Computed values

| Compound | Space group | System | Theory | Remark | Result | experimental value |
|---|---|---|---|---|---|---|
| Nb2IrGe2 | P4/mbm | - | r²SCAN | - | density 10.76 g/cc; mean distance to the closest neighbouring atom 2.537 Å; a 6.239 Å; lattice parameter c 4.149 Å; mean Nb-site bond distance (CN = 15) 3.015 Å | - |
| SrMg2Sb2O8 | R-3 | - | HSE | - | density 4.760 g/cc; mean distance to the closest neighbouring atom 1.989 Å; a 5.176 Å; lattice parameter c 22.90 Å; mean Sb-site bond distance (CN = 4) 1.879 Å | - |
| Mn6CoNi3 | P4mm | - | GGA-PBEsol | doubtful | density 9.020 g/cc; mean distance to the closest neighbouring atom 2.429 Å; a 2.430 Å; lattice parameter c 17.60 Å; mean Mn-site bond distance (CN = 12) 2.447 Å | - |
| cubic TiS2 | Fd-3m | -1% biaxial strain in the (110) plane | r²SCAN | - | density 3.197 g/cc; mean distance to the closest neighbouring atom 2.419 Å; minimum first-shell distance around Ti 2.418 Å; distance from Ti to its farthest first-shell neighbor 2.428 Å; relative change in the (110) interplanar spacing 0.597 % | unstrained TiS2 (C6, P-3m1): density 3.27 g/cm³ |
| Cd2Gd | Fd-3m | - | GGA-PBEsol | - | density 9.010 g/cc; mean distance to the closest neighbouring atom 3.088 Å; a 8.259 Å; mean Cd-site bond distance (CN = 6) 2.920 Å | - |
| Ru5CoPd3Pt | Pmm2 | - | GGA-PBEsol | - | density 13.18 g/cc; mean distance to the closest neighbouring atom 2.588 Å; a 2.667 Å; cell length b 3.826 Å; lattice parameter c 13.32 Å; mean Ru-site bond distance (CN = 12) 2.679 Å | - |
| Pd2SnSb | Amm2 | - | GGA-PBEsol | - | density 9.978 g/cc; mean distance to the closest neighbouring atom 2.765 Å; a 4.245 Å; cell length b 3.460 Å; lattice parameter c 10.27 Å; mean Pd-site bond distance (CN = 8) 2.809 Å | - |
| Pb4SSe2Te | I-42m | - | r²SCAN | - | density 5.832 g/cc; mean distance to the closest neighbouring atom 2.920 Å; a 6.879 Å; lattice parameter c 13.79 Å; mean Pb-site bond distance (CN = 4) 2.985 Å | - |